Simulation summary

Formula; Symmetry; Case; Method; Magnetic moment of Fe [μB]
WC; P-6m2; Fe on W's site; PBEsol on r2SCAN geometries; 0